DFT results

Q: What does DD-PBE0 on HSE06 geometries give for the Mn(Ge) defect in diamond-cubic Ge (at the measured lattice, charge -1, spin 2, about Cs symmetry, nucleus: Ge with 3 Ge at 2.43 to 2.45 Å and 1 Mn at 2.50 Å, 2.5 Å from the atom with the most spin) (remark: the isotropic part lacks core polarization)?
A: The a_iso(⁷³Ge) is 9.49 MHz and the ⁷³Ge axial hyperfine parameter b (defined by A∥ = a + 2b) is 2.01 MHz.